stack of α-In2Se3 (fourfold side down), α-In2Se3 (fourfold side up) and α-In2Se3 (fourfold side down) (bottom to top) in AbBcA CbAaC BcCaB stacking, sites lettered from the bottom, anions in capitals by optB86b-vdW (remark: not checked against measurements; sensitive to the choice of valence shells) => interlayer binding energy per van der Waals gap 19.45 meV Å⁻²
gas-phase oxidative addition Ru(CH3)Cp(CO) + Cl2 → Ru(CH3)CpCl2(CO) by PW6B95-D3(BJ) on a saddle from the learned potential OrbMol-v2 (remark: not checked against measurements; DFT didn't confirm this saddle) => singlet transition-state energy without ZPE relative to the free reactants -95.2 kJ/mol
dissociation of adsorbed Al(acac) into Al* and acac* on Al/Ru-terminated RuAl(110), acac: acetylacetonate by optB88-vdW//rev-vdW-DF2 (remark: the same calculation in rev-vdW-DF2 missed its lab check; a much lower path may exist; DFT didn't follow the whole path) => reaction barrier measured from the adsorbed reactant 1.33 eV
clean TiN(100), one impact of a neutral 35 eV Ar atom, incident along the normal, on a line that passes 1.08 Å from N at the top and 1.12 Å from Ti 0.2 Å below the top, slab at 0 K, depths below the host's highest atom, negative above it by r²SCAN molecular dynamics (remark: one trajectory, not a mean) => ΔPE at 1 fs -0.03 eV, ΔPE at 6 fs -0.03 eV, ΔPE at 11 fs 0.18 eV, ΔPE at 16 fs 1.72 eV, ΔPE at 21.4 fs 8.58 eV, ΔPE at 26.6 fs 17.97 eV